a-InGaZnO4 model prepared by cooling at 270 K/ps, Zn atom (bonded to 4 O at 1.93 to 2.04 Å), quenched, defect-free, sample ID 5 by r2SCAN with semicore states (remark: such values missed their lab check; a learned potential made the glass) → ⁶⁷Zn quadrupolar coupling constant C_Q 16.7 MHz